Calculated properties

oxidative addition reaction Pt(CH3)2(CO) + CH4 → PtH(CH3)3(CO) in the gas phase by ωB97M-V//ωB97X-D3(BJ) (remark: this method missed its lab check on transition metals' reaction enthalpies; a species has a lower, rearranged form) -> ΔH of reaction at 298 K 122.7 kJ/mol, Gibbs free energy of reaction at 100 °C and 1 bar 175.2 kJ/mol, Gibbs free energy of reaction at 200 °C and 1 bar 189.5 kJ/mol, Gibbs free energy of reaction at 300 °C and 1 bar 203.5 kJ/mol, Gibbs free energy of reaction at 400 °C and 1 bar 217.4 kJ/mol
gas-phase ligand exchange WH2Cp2 + SiH2I2 → WHCp2I + SiH3I by PW6B95-D3(BJ)//ωB97X-D3(BJ) (remark: not checked against measurements) -> ΔH of reaction at 298 K -14.5 kJ/mol
gas-phase abstraction W((CH3)3CN)2(N(CH3)2)2 + OH → W(CH3C(CH2)(CH3)N)((CH3)3CN)(N(CH3)2)2 + H2O by PW6B95-D3(BJ)//ωB97X-D3(BJ) (remark: the same calculation in ωB97M-V missed its lab check on transition metals' reaction enthalpies) -> ΔH of reaction at 298 K -60.4 kJ/mol
SiH(CH2)(CH3)2 + HCl abstraction channel of the gas-phase Cl + SiH(CH3)3 reaction by r²SCAN-D4//ωB97X-D3(BJ) -> ΔH of reaction at 298 K -23.0 kJ/mol
gas-phase silylation Ir(acac)(CO)2 + Si2Cl6 → Ir(SiCl3)(CO)2 + SiCl3OC(CH3)(CHC(CH3)(O)), acac: acetylacetonate by r²SCAN-D4//ωB97X-D3(BJ) (remark: not checked against measurements; an atom bridges the metal and another atom in the product) -> ΔH of reaction at 298 K 49.8 kJ/mol
gas-phase ligand exchange Cu(iPr-amd) + SiCl4 → CuCl + SiCl3N(C(CH3)(NCH(CH3)2))(CH(CH3)2), iPr-amd: N,N'-diisopropylacetamidinate by ωB97M-V//ωB97X-D3(BJ) (remark: not checked against measurements) -> ΔH of reaction at 298 K -64.5 kJ/mol, Gibbs free energy of reaction at 100 °C and 1 bar -57.3 kJ/mol, Gibbs free energy of reaction at 200 °C and 1 bar -55.4 kJ/mol, Gibbs free energy of reaction at 300 °C and 1 bar -53.4 kJ/mol, Gibbs free energy of reaction at 400 °C and 1 bar -51.6 kJ/mol
the gas-phase oxidative addition Rh(C2H4)Cp + SiHCl3 → RhH(SiCl3)(C2H4)Cp by PBE0-D3(BJ)//ωB97X-D3(BJ) (remark: the same calculation in ωB97M-V missed its lab check on transition metals' reaction enthalpies) -> ΔH of reaction at 298 K -214.3 kJ/mol
gas-phase formation of MoO(CH3S)Cl3 and HCl from MoOCl4 and CH3SH by protonolysis by PBE0-D3(BJ)//ωB97X-D3(BJ) (remark: the same calculation in ωB97M-V missed its lab check on transition metals' reaction enthalpies) -> ΔH of reaction at 298 K -12.9 kJ/mol
gas-phase oxidative addition of Si2H6 to the acetylacetonate complex Rh(C2H4)2(acac), yielding Rh(C2H4)2(SiH3)2(acac), acac: acetylacetonate by r²SCAN-D4//ωB97X-D3(BJ) (remark: the same calculation in ωB97M-V missed its lab check on transition metals' reaction enthalpies) -> ΔH of reaction at 298 K -57.8 kJ/mol
gas-phase formation of Si(OCH3)4 and HF from SiF(OCH3)3 and CH3OH by protonolysis by r²SCAN-D4//ωB97X-D3(BJ) -> ΔH of reaction at 298 K 39.6 kJ/mol
the gas-phase abstraction V(N(CH3)2)4 + H → V(CH3NCH2)(N(CH3)2)3 + H2 by ωB97M-V//ωB97X-D3(BJ) (remark: this method missed its lab check on transition metals' reaction enthalpies; a ground state's spin is unsure) -> ΔH of reaction at 298 K -109.1 kJ/mol, Gibbs free energy of reaction at 100 °C and 1 bar -125.6 kJ/mol, Gibbs free energy of reaction at 200 °C and 1 bar -129.7 kJ/mol, Gibbs free energy of reaction at 300 °C and 1 bar -133.8 kJ/mol, Gibbs free energy of reaction at 400 °C and 1 bar -137.8 kJ/mol
the gas-phase oxidative addition Ir(Me-amd)(CO)2 + N2H4 → Ir(Me-amd)(NH2)2(CO)2, Me-amd: N,N'-dimethylacetamidinate by PW6B95-D3(BJ)//ωB97X-D3(BJ) (remark: the same calculation in ωB97M-V missed its lab check on transition metals' reaction enthalpies) -> ΔH of reaction at 298 K -38.3 kJ/mol
vapor-phase ligand metathesis of SnCl2 with GeH4 giving SnHCl and GeH3Cl by PW6B95-D3(BJ)//ωB97X-D3(BJ) (remark: not checked against measurements) -> ΔH of reaction at 298 K 85.9 kJ/mol
vapor-phase ligand metathesis of TaHBr4 with AlH3 giving TaH2Br3 and AlH2Br by r²SCAN-D4//ωB97X-D3(BJ) (remark: not checked against measurements) -> ΔH of reaction at 298 K -18.2 kJ/mol
gas-phase reaction Ru(dmpd)2 + C6H5OH → Ru(OC6H5)(dmpd) + Hdmpd, second reactant: a molecular model of a phenolic hydroxyl; surface modeled: an oxidised carbon mask, or a resist; Hdmpd: 2,4-dimethyl-1,3-pentadiene, dmpd: 2,4-dimethylpentadienyl by PBE0-D3(BJ)//ωB97X-D3(BJ) (remark: not checked against measurements) -> ΔH of reaction at 298 K 125.8 kJ/mol
gas-phase ligand exchange Co(acac)2 + SiH(CH3)3 → CoH(acac) + Si(CH3)3(OC(CH3)(CHC(CH3)(O))), acac: acetylacetonate by ωB97M-V//ωB97X-D3(BJ) (remark: not checked against measurements) -> ΔH of reaction at 298 K 133.9 kJ/mol, Gibbs free energy of reaction at 100 °C and 1 bar 118.5 kJ/mol, Gibbs free energy of reaction at 200 °C and 1 bar 114.4 kJ/mol, Gibbs free energy of reaction at 300 °C and 1 bar 110.2 kJ/mol, Gibbs free energy of reaction at 400 °C and 1 bar 106.0 kJ/mol